First-principles data

DFT (LDA) predicts that a Sn dopant on a Ga site (Sn_Ga) (site 1 of 3) in InGa3S4 [R3m] (substituted fraction x = 1/12) (remark: doubtful: it includes the strain energy of another functional's geometry) has a substitutional energy of 1.7 eV.

PET-OMat-S (machine-learned potential) predicts that an Au dopant on a Ti site (Au_Ti) in Ti3AlC [C2/m] (substituted fraction x = 1/21) has a substitutional energy of 2.1 eV.